Calculated properties

manganese tungstate (MnWO4) (space group P2/c) (ion: O, by: vacancy, directions: 3) was studied in a learned potential (on structures that it relaxed and DFT didn't), where its activation energy for oxygen migration in all three dimensions by the vacancy mechanism, from a machine-learned interatomic potential equals 2.26 eV.
Gd<sub>6</sub>WO<sub>12</sub> (space group R-3) (ion: O, by: vacancy, directions: 3) was studied in a learned potential (on structures that it relaxed and DFT didn't), where its activation energy for oxygen migration in all three dimensions by the vacancy mechanism, from a machine-learned interatomic potential equals 0.98 eV.
SrZnO<sub>2</sub> (strontium zinc oxide) (space group Pnma) (ion: O, by: vacancy, directions: 3) was studied in a learned potential (on structures that it relaxed and DFT didn't), where its activation energy for oxygen migration in all three dimensions by the vacancy mechanism, from a machine-learned interatomic potential equals 1.41 eV.
Ga<sub>2</sub>Al<sub>4</sub>O<sub>9</sub> (space group C2/m) (ion: O, by: vacancy, directions: 3) was studied in a learned potential (on structures that it relaxed and DFT didn't), where its activation energy for oxygen migration in all three dimensions by the vacancy mechanism, from a machine-learned interatomic potential equals 2.19 eV.